Simulation summary

## InRhY (space group #189), crystal structure from r2SCAN
PBEsol + Boltzmann transport with a constant mean free path results
remark: not checked against measurements
three-axis average of the transverse orbital MR at a field-mean free path product of 100 T nm: 3.3 %
three-axis average of the transverse orbital MR at a field-mean free path product of 1000 T nm: 60 %
longitudinal orbital magnetoresistance Δρ/ρ at Bℓ = 100 T nm, averaged over three axes: 2.0 %
longitudinal orbital magnetoresistance Δρ/ρ at Bℓ = 1000 T nm, averaged over three axes: 32 %

## potarite (PdHg) (space group P4/mmm), r2SCAN structure
HSE06 + Boltzmann transport with a constant mean free path results
remark: not checked against measurements
three-axis average of the transverse orbital MR at a field-mean free path product of 100 T nm: 0.53 %
three-axis average of the transverse orbital MR at a field-mean free path product of 1000 T nm: 19 %
longitudinal orbital magnetoresistance Δρ/ρ at Bℓ = 100 T nm, averaged over three axes: 0.11 %
longitudinal orbital magnetoresistance Δρ/ρ at Bℓ = 1000 T nm, averaged over three axes: 2.7 %

## AuLaSb2 (space group #129), crystal structure from r2SCAN
HSE06 + Boltzmann transport with a constant mean free path results
remark: not checked against measurements; without dispersion, so weakly bound layers or chains may lie too far apart
three-axis average of the transverse orbital MR at a field-mean free path product of 100 T nm: 2.0 %
three-axis average of the transverse orbital MR at a field-mean free path product of 1000 T nm: 67 %
longitudinal orbital magnetoresistance Δρ/ρ at Bℓ = 100 T nm, averaged over three axes: 0.98 %
longitudinal orbital magnetoresistance Δρ/ρ at Bℓ = 1000 T nm, averaged over three axes: 12 %

## D019 Cd3Mg, crystal structure from r2SCAN
r2SCAN with spin–orbit coupling + Boltzmann transport with a constant mean free path results
remark: not checked against measurements
three-axis average of the transverse orbital MR at a field-mean free path product of 100 T nm: 5.2 %
three-axis average of the transverse orbital MR at a field-mean free path product of 1000 T nm: 110 %
longitudinal orbital magnetoresistance Δρ/ρ at Bℓ = 100 T nm, averaged over three axes: 2.8 %
longitudinal orbital magnetoresistance Δρ/ρ at Bℓ = 1000 T nm, averaged over three axes: 39 %

## Pd5As (space group #12), r2SCAN-relaxed structure, a < b < c
LAK + Boltzmann transport with a constant mean free path results
remark: not checked against measurements
three-axis average of the transverse orbital MR at a field-mean free path product of 100 T nm: 2.0 %
three-axis average of the transverse orbital MR at a field-mean free path product of 1000 T nm: 49 %
longitudinal orbital magnetoresistance Δρ/ρ at Bℓ = 100 T nm, averaged over three axes: 1.2 %
longitudinal orbital magnetoresistance Δρ/ρ at Bℓ = 1000 T nm, averaged over three axes: 28 %

## MgCu2-type Al2Sr (space group #227), crystal structure from r2SCAN
HSE06 + Boltzmann transport with a constant mean free path results
remark: not checked against measurements
three-axis average of the transverse orbital MR at a field-mean free path product of 100 T nm: 1.3 %
three-axis average of the transverse orbital MR at a field-mean free path product of 1000 T nm: 43 %
longitudinal orbital magnetoresistance Δρ/ρ at Bℓ = 100 T nm, averaged over three axes: 0.48 %
longitudinal orbital magnetoresistance Δρ/ρ at Bℓ = 1000 T nm, averaged over three axes: 9.8 %

## Sc3Ni4Ge4 (space group Immm), r2SCAN structure, axes a < b < c
PBEsol + Boltzmann transport with a constant mean free path results
remark: not checked against measurements
three-axis average of the transverse orbital MR at a field-mean free path product of 100 T nm: 2.9 %
three-axis average of the transverse orbital MR at a field-mean free path product of 1000 T nm: 66 %
longitudinal orbital magnetoresistance Δρ/ρ at Bℓ = 100 T nm, averaged over three axes: 1.4 %
longitudinal orbital magnetoresistance Δρ/ρ at Bℓ = 1000 T nm, averaged over three axes: 25 %

## Ti3Rh5 (space group Pbam), r2SCAN structure, axes c < a < b
r2SCAN + Boltzmann transport with a constant mean free path results
remark: not checked against measurements
three-axis average of the transverse orbital MR at a field-mean free path product of 100 T nm: 2.1 %
three-axis average of the transverse orbital MR at a field-mean free path product of 1000 T nm: 42 %
longitudinal orbital magnetoresistance Δρ/ρ at Bℓ = 100 T nm, averaged over three axes: 0.83 %
longitudinal orbital magnetoresistance Δρ/ρ at Bℓ = 1000 T nm, averaged over three axes: 16 %

## Ni4Sc3Si4 (space group #71), r2SCAN-relaxed structure, a < b < c
r2SCAN + Boltzmann transport with a constant mean free path results
remark: not checked against measurements
three-axis average of the transverse orbital MR at a field-mean free path product of 100 T nm: 2.4 %
three-axis average of the transverse orbital MR at a field-mean free path product of 1000 T nm: 54 %
longitudinal orbital magnetoresistance Δρ/ρ at Bℓ = 100 T nm, averaged over three axes: 1.3 %
longitudinal orbital magnetoresistance Δρ/ρ at Bℓ = 1000 T nm, averaged over three axes: 22 %

## Sn3Zr5 (space group #193), crystal structure from r2SCAN
PBEsol + Boltzmann transport with a constant mean free path results
remark: not checked against measurements
three-axis average of the transverse orbital MR at a field-mean free path product of 100 T nm: 2.1 %
three-axis average of the transverse orbital MR at a field-mean free path product of 1000 T nm: 46 %
longitudinal orbital magnetoresistance Δρ/ρ at Bℓ = 100 T nm, averaged over three axes: 0.90 %
longitudinal orbital magnetoresistance Δρ/ρ at Bℓ = 1000 T nm, averaged over three axes: 16 %

## Al2BaSi2 (space group #139), crystal structure from r2SCAN
HSE06 + Boltzmann transport with a constant mean free path results
remark: not checked against measurements
three-axis average of the transverse orbital MR at a field-mean free path product of 100 T nm: 1.5 %
three-axis average of the transverse orbital MR at a field-mean free path product of 1000 T nm: 59 %
longitudinal orbital magnetoresistance Δρ/ρ at Bℓ = 100 T nm, averaged over three axes: 0.19 %
longitudinal orbital magnetoresistance Δρ/ρ at Bℓ = 1000 T nm, averaged over three axes: 4.3 %

## Re2P (space group #62), relaxed using the r2SCAN functional, b the shortest axis and c the longest
HSE06 + Boltzmann transport with a constant mean free path results
remark: not checked against measurements
three-axis average of the transverse orbital MR at a field-mean free path product of 100 T nm: 0.78 %
three-axis average of the transverse orbital MR at a field-mean free path product of 1000 T nm: 20 %
longitudinal orbital magnetoresistance Δρ/ρ at Bℓ = 100 T nm, averaged over three axes: 0.29 %
longitudinal orbital magnetoresistance Δρ/ρ at Bℓ = 1000 T nm, averaged over three axes: 6.9 %